formula & system & functional & remark & result \\
\hline
W(CO)6 adsorbate on a clean CoSi2(111) substrate ending in a Si/Co/Si trilayer & coverage 0.91 per nm², intact & rev-vdW-DF2 & not checked against measurements; partly dissociated, with a bond stretched by over 18%; at best metastable, as a reacted form is lower in r2SCAN+rVV10 & adsorption energy (negative if bound) -0.50 eV \\
BMe3 adsorbed on hydroxylated α-Al2O3(0001), with 15.3 bridging OH per nm² & coverage 0.73 per nm², intact & HSE06-D3//r²SCAN+rVV10 & not checked against measurements & adsorption energy (negative if bound) -0.60 eV \\
AlEt3 adsorbed on 4H-SiC(0001), with one OH on each top Si atom & coverage 1.02 per nm², intact & rev-vdW-DF2//r²SCAN+rVV10 & not checked against measurements; an idealized termination; counts from the monomer, though the vapour can be largely dimers & adsorption energy (negative if bound) -0.75 eV \\
adsorbed H2O on rutile TiO2(110) after chlorination to 2.6 terminal plus 2.6 bridging Cl per nm² & coverage 0.87 per nm², intact & rev-vdW-DF2//r²SCAN+rVV10 & not checked against measurements; depends on the slab's thickness & adsorption energy (negative if bound) -1.14 eV \\
Al(NMe2)3 adsorbed on Si(100)-(2×1), with one Cl on each dimer atom & coverage 0.85 per nm², intact & r²SCAN+rVV10 & not checked against measurements; the gap nearly closes, so it's sensitive to the cell and method; counts from the monomer, though the vapour can be largely dimers; at best metastable, as a reacted form is lower in r2SCAN+rVV10 & adsorption energy (negative if bound) -0.57 eV \\
Hf(NEtMe)4 adsorbed on amorphous InGaZnO4 with 6.9 OH per nm² & coverage 0.43 per nm², intact & ωB97M-V//r²SCAN+rVV10 & not checked against measurements; one small patch, and a learned potential made the glass; the surface is metastable, as it has a lower form; at best metastable, as a reacted form is lower in r2SCAN+rVV10 & adsorption energy (negative if bound) -2.61 eV \\
AsH3/a-Si3N4 (4.3 NH2 nm⁻², 4.3 NH nm⁻²) & coverage 0.86 per nm², intact & HSE06-D3//r²SCAN+rVV10 & not checked against measurements; one small patch, and a learned potential made the glass; the surface is metastable, as it has a lower form & adsorption energy (negative if bound) -0.49 eV \\
(2,4-dimethylpentadienyl)(ethylcyclopentadienyl)ruthenium adsorbed on amorphous SiO2 with 4.1 F per nm² & coverage 0.69 per nm², intact & ωB97M-V//r²SCAN+rVV10 & not checked against measurements; one small patch, and a learned potential made the glass; the surface is metastable, as it has a lower form & adsorption energy (negative if bound) -0.81 eV \\
acetylacetone (enol) adsorbed on Ge(100)-(2×1), with one OH and one H on each dimer, and every OH on the same side of the row & coverage 0.78 per nm², intact & RPBE-D3//r²SCAN+rVV10 & not checked against measurements & adsorption energy (negative if bound) -0.62 eV \\
Ni(PF3)4 adsorbed on Al/Ni-terminated NiAl(110) precovered with 12.2 Al per nm² & 1.64 nm² cell & rev-vdW-DF2 & this method missed its lab check on clean surfaces & adsorption energy (negative if bound) -0.48 eV; change in adsorption energy from the clean surface (positive if weaker) -0.03 eV \\
dicobalt hexacarbonyl tert-butylacetylene adsorbed on fluorinated β-Ga2O3(010), with 2.9 terminal F and 8.7 bridging F per nm² & coverage 0.73 per nm², intact & rev-vdW-DF2//r²SCAN+rVV10 & not checked against measurements; the surface is metastable, as it has a lower form & adsorption energy (negative if bound) -1.02 eV \\
CH3Cl adsorbed on Rh(111) & - & r²SCAN+rVV10//rev-vdW-DF2 & the same calculation in rev-vdW-DF2 missed its lab check; the slab's lower magnetic state isn't used & adsorption energy (negative if bound) -0.76 eV; formation energy (against CH4(g), HCl(g) and H2(g)) 0.18 eV \\
pyridine adsorbed on bare hexagonal La2O3(0001) & coverage 0.83 per nm², intact & rev-vdW-DF2//r²SCAN+rVV10 & - & adsorption energy (negative if bound) -0.69 eV \\
SiHMe3 adsorbed on bare Cu(111) & coverage 1.14 per nm², intact & rev-vdW-DF2 & the same calculation in r2SCAN+rVV10 missed its lab check & adsorption energy (negative if bound) -0.54 eV \\
CoCp2 adsorbed on bare monoclinic HfO2(-111) & coverage 0.76 per nm², intact & rev-vdW-DF2//r²SCAN+rVV10 & not checked against measurements & adsorption energy (negative if bound) -0.90 eV \\
CH3CH2OH adsorbed on the Ru (0001) facet & - & rev-vdW-DF2 & this method missed its lab check & adsorption energy (negative if bound) -0.83 eV; formation energy (against CH4(g), H2O(g) and H2(g)) 0.83 eV \\